| compound | space group | functional | result |
|---|---|---|---|
| KMnPO3F3 | P21/c | r2SCAN+U | root-mean-square displacement of K along one axis at 298 K 0.134 Å; root-mean-square displacement of Mn along one axis at 298 K 0.088 Å; root-mean-square displacement of P along one axis at 298 K 0.087 Å; root-mean-square displacement of O along one axis at 298 K 0.114 Å; root-mean-square displacement of F along one axis at 298 K 0.123 Å |
| strontium calcium zinc fluoride (SrCaZn2F8) | I-4 | r2SCAN | root-mean-square displacement of Sr along one axis at 298 K 0.096 Å; root-mean-square displacement of Ca along one axis at 298 K 0.100 Å; root-mean-square displacement of Zn along one axis at 298 K 0.113 Å; root-mean-square displacement of F along one axis at 298 K 0.137 Å |